CH3C(O)CHCCH2* + O* → CH3C(O)CHCCH* + OH* step on the (321) surface of Mo / harmonic transition-state theory on RPBE//rev-vdW-DF2 / log₁₀(k1/s⁻¹), forward step, per site with θ = 1 for each adsorbed reactant, T = 200 °C 2.7 / log₁₀(k1/s⁻¹), forward step, per site with θ = 1 for each adsorbed reactant, T = 300 °C 4.6 / log₁₀(k1/s⁻¹), forward step, per site with θ = 1 for each adsorbed reactant, T = 400 °C 5.9 / log10 of the backward rate constant in site⁻¹ s⁻¹ at 300 °C and unit coverages -0.9
SiCl2F* → SiClF* + Cl* on Ni/Si-terminated NiSi(111) / harmonic transition-state theory on rev-vdW-DF2 (remark: this method missed its lab check on barriers) / log₁₀ of the forward rate constant kf (s⁻¹) at 200 °C 10.6 / log₁₀ of the forward rate constant kf (s⁻¹) at 300 °C 10.9 / log₁₀ of the forward rate constant kf (s⁻¹) at 400 °C 11.2 / log10 of the backward rate constant in site⁻¹ s⁻¹ at 300 °C and unit coverages 6.0
the reaction Ni(CH2CHCH2)(Cp)* → Ni(CH2CHCH)(Cp)* + H* on Ni(111) / harmonic transition-state theory on r²SCAN+rVV10//rev-vdW-DF2 (remark: the same calculation in rev-vdW-DF2 missed its lab check on barriers; the barrier may be too low, as DFT didn't follow the whole path) / log₁₀ of the forward rate constant kf (s⁻¹) at 200 °C 8.2 / log₁₀ of the forward rate constant kf (s⁻¹) at 300 °C 8.9 / log₁₀ of the forward rate constant kf (s⁻¹) at 400 °C 9.4 / log10 of the backward rate constant in site⁻¹ s⁻¹ at 300 °C and unit coverages -7.3 / log10 γ at 300 °C, γ = reaction probability per gas-surface collision 0.0
surface reaction cyclo[CH2CH2CH2CH2CHCH](ads) → cyclo[CH2CH2CH2CHCHCH](ads) + H(ads) on Co(0001) / harmonic transition-state theory on optB88-vdW//rev-vdW-DF2 (remark: the same calculation in rev-vdW-DF2 missed its lab check on barriers) / log₁₀ of the forward rate constant kf (s⁻¹) at 200 °C 10.9 / log₁₀ of the forward rate constant kf (s⁻¹) at 300 °C 11.2 / log₁₀ of the forward rate constant kf (s⁻¹) at 400 °C 11.5 / log10 of the backward rate constant in site⁻¹ s⁻¹ at 300 °C and unit coverages 8.0 / log10 γ at 300 °C, γ = reaction probability per gas-surface collision 0.0
dissociation step SiBrN(CH3)2(a) → N(CH3)2(a) + SiBr(a) on the Si-terminated (10-11) slab of hexagonal MoSi2 / harmonic transition-state theory on rev-vdW-DF2 (remark: this method missed its lab check on barriers; the saddle has no imaginary mode on a rigid slab; the surface itself rearranges) / log₁₀ of the forward rate constant kf (s⁻¹) at 200 °C 8.4 / log₁₀ of the forward rate constant kf (s⁻¹) at 300 °C 9.3 / log₁₀ of the forward rate constant kf (s⁻¹) at 400 °C 9.9 / log10 of the backward rate constant in site⁻¹ s⁻¹ at 300 °C and unit coverages 8.1
dissociation of adsorbed CH2CH into adsorbed CH2C and an adsorbed H atom on Si-terminated IrSi(011) (axes b < a < c) / harmonic transition-state theory on rev-vdW-DF2 (remark: this method missed its lab check on barriers) / log₁₀ of the forward rate constant kf (s⁻¹) at 200 °C 0.3 / log₁₀ of the forward rate constant kf (s⁻¹) at 300 °C 2.7 / log₁₀ of the forward rate constant kf (s⁻¹) at 400 °C 4.3 / log10 of the backward rate constant in site⁻¹ s⁻¹ at 300 °C and unit coverages 5.2
reaction RhCp(CO)2* + O* → Rh(cyclo[CCHCHCHCH])(CO)2* + OH* on Rh(111) / harmonic transition-state theory on r²SCAN+rVV10//rev-vdW-DF2 (remark: the same calculation in rev-vdW-DF2 missed its lab check on barriers; the slab's lower magnetic state isn't used) / log₁₀(k1/s⁻¹), forward step, per site with θ = 1 for each adsorbed reactant, T = 200 °C 2.7 / log₁₀(k1/s⁻¹), forward step, per site with θ = 1 for each adsorbed reactant, T = 300 °C 4.5 / log₁₀(k1/s⁻¹), forward step, per site with θ = 1 for each adsorbed reactant, T = 400 °C 5.7
splitting of molecularly adsorbed H2 into 2 H adatoms on the Si-terminated (112) facet of tetragonal-phase WSi2 / harmonic transition-state theory on optB88-vdW//rev-vdW-DF2 (remark: the same calculation in rev-vdW-DF2 missed its lab check on barriers) / log₁₀ of the forward rate constant kf (s⁻¹) at 200 °C 2.7 / log₁₀ of the forward rate constant kf (s⁻¹) at 300 °C 3.8 / log₁₀ of the forward rate constant kf (s⁻¹) at 400 °C 4.6 / log10 of the backward rate constant in site⁻¹ s⁻¹ at 300 °C and unit coverages -2.0 / log10 γ at 300 °C, γ = reaction probability per gas-surface collision -7.3
the reaction CHCHO* → HCO* + CH* on Ru(10-11) / harmonic transition-state theory on rev-vdW-DF2 (remark: this method missed its lab check on barriers) / log₁₀ of the forward rate constant kf (s⁻¹) at 200 °C 7.3 / log₁₀ of the forward rate constant kf (s⁻¹) at 300 °C 8.4 / log₁₀ of the forward rate constant kf (s⁻¹) at 400 °C 9.2 / log10 of the backward rate constant in site⁻¹ s⁻¹ at 300 °C and unit coverages -0.3
CH2CC* + O* → CHCC* + OH* step on the (211) surface of Ir / harmonic transition-state theory on RPBE//rev-vdW-DF2 / log₁₀(k1/s⁻¹), forward step, per site with θ = 1 for each adsorbed reactant, T = 200 °C -7.4 / log₁₀(k1/s⁻¹), forward step, per site with θ = 1 for each adsorbed reactant, T = 300 °C -3.7 / log₁₀(k1/s⁻¹), forward step, per site with θ = 1 for each adsorbed reactant, T = 400 °C -1.2 / log10 of the backward rate constant in site⁻¹ s⁻¹ at 300 °C and unit coverages 1.1
fragmentation of surface-bound CCHCHC into surface-bound CHCHC and a carbon adatom on the silicon-terminated (021) face of C49 TiSi2 (axes chosen so that a < c < b) / harmonic transition-state theory on r²SCAN+rVV10//rev-vdW-DF2 (remark: the same calculation in rev-vdW-DF2 missed its lab check on barriers) / log₁₀ of the forward rate constant kf (s⁻¹) at 200 °C -2.2 / log₁₀ of the forward rate constant kf (s⁻¹) at 300 °C 0.5 / log₁₀ of the forward rate constant kf (s⁻¹) at 400 °C 2.4 / log10 of the backward rate constant in site⁻¹ s⁻¹ at 300 °C and unit coverages -3.7
reaction RuH2(PF3)* → RuH(PF3)* + H* on Ru/Si-terminated CsCl-type RuSi(110) / harmonic transition-state theory on optB88-vdW//rev-vdW-DF2 (remark: the same calculation in rev-vdW-DF2 missed its lab check on barriers) / log₁₀ of the forward rate constant kf (s⁻¹) at 200 °C 8.0 / log₁₀ of the forward rate constant kf (s⁻¹) at 300 °C 8.9 / log₁₀ of the forward rate constant kf (s⁻¹) at 400 °C 9.5 / log10 of the backward rate constant in site⁻¹ s⁻¹ at 300 °C and unit coverages 10.1
CH3NH2(ads) → CH2NH2(ads) + H(ads) on Si-terminated CoSi2(111) / harmonic transition-state theory on RPBE//rev-vdW-DF2 / log₁₀ of the forward rate constant kf (s⁻¹) at 200 °C -4.1 / log₁₀ of the forward rate constant kf (s⁻¹) at 300 °C -1.3 / log₁₀ of the forward rate constant kf (s⁻¹) at 400 °C 0.6 / log10 of the backward rate constant in site⁻¹ s⁻¹ at 300 °C and unit coverages 5.2 / log10 γ at 300 °C, γ = reaction probability per gas-surface collision -13.5
breakdown of Ti(NH2)I2 already adsorbed on N/Ti-terminated TiN(100) into TiI2* and NH2* / harmonic transition-state theory on optB88-vdW//rev-vdW-DF2 (remark: the same calculation in rev-vdW-DF2 missed its lab check on barriers) / log₁₀ of the forward rate constant kf (s⁻¹) at 200 °C -1.8 / log₁₀ of the forward rate constant kf (s⁻¹) at 300 °C 0.7 / log₁₀ of the forward rate constant kf (s⁻¹) at 400 °C 2.5 / log10 of the backward rate constant in site⁻¹ s⁻¹ at 300 °C and unit coverages 10.6
reaction CoCp(CO)2* + H* → Co(CO)2* + CpH* on Al/Co-terminated CoAl(110) / harmonic transition-state theory on rev-vdW-DF2 (remark: this method missed its lab check on barriers; the program warned about an electronic state; only an estimate, as no saddle converged) / log₁₀(k1/s⁻¹), forward step, per site with θ = 1 for each adsorbed reactant, T = 200 °C 0.4 / log₁₀(k1/s⁻¹), forward step, per site with θ = 1 for each adsorbed reactant, T = 300 °C 2.9 / log₁₀(k1/s⁻¹), forward step, per site with θ = 1 for each adsorbed reactant, T = 400 °C 4.7
reaction C2H6* → 2 CH3* on Al-terminated γ-TiAl(110) / harmonic transition-state theory on r²SCAN+rVV10//rev-vdW-DF2 (remark: the same calculation in rev-vdW-DF2 missed its lab check on barriers; the slab's lower magnetic state isn't used) / log₁₀ of the forward rate constant kf (s⁻¹) at 200 °C -18.5 / log₁₀ of the forward rate constant kf (s⁻¹) at 300 °C -13.2 / log₁₀ of the forward rate constant kf (s⁻¹) at 400 °C -9.4 / log10 of the backward rate constant in site⁻¹ s⁻¹ at 300 °C and unit coverages -8.4 / log10 γ at 300 °C, γ = reaction probability per gas-surface collision -25.5
splitting of surface-bound SiH2SiH2 into 2 surface-bound SiH2 fragments on silicon-terminated TaSi2(10-12) / harmonic transition-state theory on optB88-vdW//rev-vdW-DF2 (remark: the same calculation in rev-vdW-DF2 missed its lab check on barriers; an adsorbate has partly split) / log₁₀ of the forward rate constant kf (s⁻¹) at 200 °C 9.5 / log₁₀ of the forward rate constant kf (s⁻¹) at 300 °C 10.0 / log₁₀ of the forward rate constant kf (s⁻¹) at 400 °C 10.3
reaction Ni(tmeda)Cl2* → NiCl2* + tmeda* on Si-terminated NiSi2(111), tmeda: tetramethylethylenediamine / harmonic transition-state theory on optB88-vdW//rev-vdW-DF2 (remark: the same calculation in rev-vdW-DF2 missed its lab check on barriers; the path may rise further; a lower path, on which other bonds change too, may exist; it probably has a faster way to split; only an estimate, as no saddle converged) / log₁₀ of the forward rate constant kf (s⁻¹) at 200 °C 3.9 / log₁₀ of the forward rate constant kf (s⁻¹) at 300 °C 5.3 / log₁₀ of the forward rate constant kf (s⁻¹) at 400 °C 6.3 / log10 of the backward rate constant in site⁻¹ s⁻¹ at 300 °C and unit coverages -2.7 / log10 γ at 300 °C, γ = reaction probability per gas-surface collision 0.0
cyclo[CH(SiI)CHCHCHCH]* decomposition to (Cp)* and SiI* over Si-terminated TiSi(210) (indexed with b < c < a) / harmonic transition-state theory on optB88-vdW//rev-vdW-DF2 (remark: the same calculation in rev-vdW-DF2 missed its lab check on barriers; the saddle has no imaginary mode on a rigid slab; the saddle is mainly another motion than the bond's breaking) / log₁₀ of the forward rate constant kf (s⁻¹) at 200 °C 7.6 / log₁₀ of the forward rate constant kf (s⁻¹) at 300 °C 8.3 / log₁₀ of the forward rate constant kf (s⁻¹) at 400 °C 8.9 / log10 of the backward rate constant in site⁻¹ s⁻¹ at 300 °C and unit coverages 6.8
the reaction SiI2CH2CHCH2* → CH2CHCH2* + SiI2* on Co/Si-terminated CoSi(100) / harmonic transition-state theory on RPBE//rev-vdW-DF2 (remark: a pose with a barely broken bond is lower; close to its periodic image, so may depend on the cell's size) / log₁₀ of the forward rate constant kf (s⁻¹) at 200 °C 4.7 / log₁₀ of the forward rate constant kf (s⁻¹) at 300 °C 6.1 / log₁₀ of the forward rate constant kf (s⁻¹) at 400 °C 7.1
AlH(CH3)2Cl(ads) → AlH(CH3)2(ads) + Cl(ads) on Al-terminated Al3Ta(110) / harmonic transition-state theory on rev-vdW-DF2 (remark: this method missed its lab check on barriers) / log₁₀ of the forward rate constant kf (s⁻¹) at 200 °C 7.6 / log₁₀ of the forward rate constant kf (s⁻¹) at 300 °C 8.4 / log₁₀ of the forward rate constant kf (s⁻¹) at 400 °C 9.0 / log10 of the backward rate constant in site⁻¹ s⁻¹ at 300 °C and unit coverages 7.9
SiCl(CH3)3* dissociation to Si(CH3)3* + Cl* at the (110) surface of tungsten / harmonic transition-state theory on r²SCAN+rVV10//rev-vdW-DF2 (remark: the same calculation in rev-vdW-DF2 missed its lab check on barriers) / log₁₀ of the forward rate constant kf (s⁻¹) at 200 °C 7.6 / log₁₀ of the forward rate constant kf (s⁻¹) at 300 °C 8.4 / log₁₀ of the forward rate constant kf (s⁻¹) at 400 °C 9.0 / log10 of the backward rate constant in site⁻¹ s⁻¹ at 300 °C and unit coverages -5.9 / log10 γ at 300 °C, γ = reaction probability per gas-surface collision -0.9
reaction Sc(acac)2* + H* → Sc(acac)* + Hacac* on Sc/Si-terminated ScSi(010) (axes c < a < b), Hacac: acetylacetone (enol), acac: acetylacetonate / harmonic transition-state theory on r²SCAN+rVV10//rev-vdW-DF2 (remark: the same calculation in rev-vdW-DF2 missed its lab check on barriers; the program warned about an electronic state; the saddle is only one stage's, and another may be higher; DFT didn't follow the whole path) / log₁₀(k1/s⁻¹), forward step, per site with θ = 1 for each adsorbed reactant, T = 200 °C -22.4 / log₁₀(k1/s⁻¹), forward step, per site with θ = 1 for each adsorbed reactant, T = 300 °C -16.2 / log₁₀(k1/s⁻¹), forward step, per site with θ = 1 for each adsorbed reactant, T = 400 °C -11.7 / log10 of the backward rate constant in site⁻¹ s⁻¹ at 300 °C and unit coverages 7.9
reaction Pt(cod)* → Pt(cyclo[CH2CH2CHCHCH2CHCHCH])* + H* on Si-terminated PtSi(011) (axes b < a < c), cod: 1,5-cyclooctadiene / harmonic transition-state theory on RPBE//rev-vdW-DF2 / log₁₀ of the forward rate constant kf (s⁻¹) at 200 °C -3.0 / log₁₀ of the forward rate constant kf (s⁻¹) at 300 °C -0.3 / log₁₀ of the forward rate constant kf (s⁻¹) at 400 °C 1.6 / log10 of the backward rate constant in site⁻¹ s⁻¹ at 300 °C and unit coverages -0.5
CHOH(ads) → COH(ads) + H(ads) on Si-terminated Mo3Si(110) / harmonic transition-state theory on RPBE//rev-vdW-DF2 / log₁₀ of the forward rate constant kf (s⁻¹) at 200 °C 7.7 / log₁₀ of the forward rate constant kf (s⁻¹) at 300 °C 8.8 / log₁₀ of the forward rate constant kf (s⁻¹) at 400 °C 9.6 / log10 of the backward rate constant in site⁻¹ s⁻¹ at 300 °C and unit coverages 10.8
the reaction CuO(hfac)* → Cu(hfac)* + O* on Cu(111), hfac: hexafluoroacetylacetonate / harmonic transition-state theory on optB88-vdW//rev-vdW-DF2 (remark: the same calculation in rev-vdW-DF2 missed its lab check on barriers) / log₁₀ of the forward rate constant kf (s⁻¹) at 200 °C 7.8 / log₁₀ of the forward rate constant kf (s⁻¹) at 300 °C 8.6 / log₁₀ of the forward rate constant kf (s⁻¹) at 400 °C 9.1 / log10 of the backward rate constant in site⁻¹ s⁻¹ at 300 °C and unit coverages 10.4